## Mg2ZrN2 (space group P-3m1)
r²SCAN results
superconducting critical temperature Tc at μ* = 0.10: 0.49 K
superconducting critical temperature Tc at μ* = 0.16: 0.00 K

## Zr3Cu2Zn (space group Fd-3m)
r²SCAN results
superconducting critical temperature Tc at μ* = 0.10: 8.5 K
superconducting critical temperature Tc at μ* = 0.16: 5.8 K

## Sc3Se4 (space group Cmmm)
r²SCAN results
superconducting critical temperature Tc at μ* = 0.10: 0.00 K
superconducting critical temperature Tc at μ* = 0.16: 0.00 K

## SrPdAs (space group P6_3/mmc)
r²SCAN results
superconducting critical temperature Tc at μ* = 0.10: 1.7 K
superconducting critical temperature Tc at μ* = 0.16: 0.56 K

## hcp Re (space group P63/mmc)
PBEsol + spin-orbit coupling results
superconducting critical temperature Tc at μ* = 0.10: 2.7 K
superconducting critical temperature Tc at μ* = 0.16: 0.88 K

## La4Pd3Ag (space group Pmm2)
r²SCAN results
superconducting critical temperature Tc at μ* = 0.10: 1.4 K
superconducting critical temperature Tc at μ* = 0.16: 0.49 K

## Ir2ZnB2 (space group I4/mmm)
r²SCAN results
superconducting critical temperature Tc at μ* = 0.10: 0.00 K
superconducting critical temperature Tc at μ* = 0.16: 0.00 K

## SrAu4Cd2 (space group I4/mmm)
PBEsol + spin-orbit coupling results
superconducting critical temperature Tc at μ* = 0.10: 0.00 K
superconducting critical temperature Tc at μ* = 0.16: 0.00 K

## TaPt2 (space group Cmcm)
r²SCAN results
superconducting critical temperature Tc at μ* = 0.10: 0.50 K
superconducting critical temperature Tc at μ* = 0.16: 0.00 K

## ThCoGa (space group P-62m)
r²SCAN results
superconducting critical temperature Tc at μ* = 0.10: 1.4 K
superconducting critical temperature Tc at μ* = 0.16: 0.36 K

## YNiC2 (space group Amm2)
r²SCAN results
superconducting critical temperature Tc at μ* = 0.10: 3.4 K
superconducting critical temperature Tc at μ* = 0.16: 1.2 K

## HfNb15 (space group Pm-3m)
r²SCAN results
superconducting critical temperature Tc at μ* = 0.10: 21 K
superconducting critical temperature Tc at μ* = 0.16: 16 K

## Pt2Ge (space group I4/mmm)
PBEsol + spin-orbit coupling results
superconducting critical temperature Tc at μ* = 0.10: 0.00 K
superconducting critical temperature Tc at μ* = 0.16: 0.00 K

## W (space group Pm-3n)
r²SCAN results
superconducting critical temperature Tc at μ* = 0.10: 0.00 K
superconducting critical temperature Tc at μ* = 0.16: 0.00 K

## eta-Ti3NiAl2N
r²SCAN results
superconducting critical temperature Tc at μ* = 0.10: 0.00 K
superconducting critical temperature Tc at μ* = 0.16: 0.00 K

## ZrGa2 (space group Cmmm)
r²SCAN results
superconducting critical temperature Tc at μ* = 0.10: 0.11 K
superconducting critical temperature Tc at μ* = 0.16: 0.00 K

## La2Mg4NiCu (space group Amm2)
r²SCAN results
superconducting critical temperature Tc at μ* = 0.10: 0.13 K
superconducting critical temperature Tc at μ* = 0.16: 0.00 K

## Zr6Ni16Si7 G-phase
r²SCAN results
superconducting critical temperature Tc at μ* = 0.10: 0.00 K
superconducting critical temperature Tc at μ* = 0.16: 0.00 K

## LaRhIr (space group Imma)
r²SCAN results
superconducting critical temperature Tc at μ* = 0.10: 0.00 K
superconducting critical temperature Tc at μ* = 0.16: 0.00 K

## Mo (space group Im-3m)
r²SCAN results
superconducting critical temperature Tc at μ* = 0.10: 1.5 K
superconducting critical temperature Tc at μ* = 0.16: 0.26 K

## Ti2CdC (space group P63/mmc)
r²SCAN results
superconducting critical temperature Tc at μ* = 0.10: 0.00 K
superconducting critical temperature Tc at μ* = 0.16: 0.00 K

## HfAl4C4 (space group P-3m1)
PBEsol + spin-orbit coupling results
superconducting critical temperature Tc at μ* = 0.10: 0.00 K
superconducting critical temperature Tc at μ* = 0.16: 0.00 K

## BaAuGa (space group P213)
r²SCAN results
superconducting critical temperature Tc at μ* = 0.10: 0.00 K
superconducting critical temperature Tc at μ* = 0.16: 0.00 K

## CaRhSn2 (space group Cmcm)
PBEsol + spin-orbit coupling results
superconducting critical temperature Tc at μ* = 0.10: 0.00 K
superconducting critical temperature Tc at μ* = 0.16: 0.00 K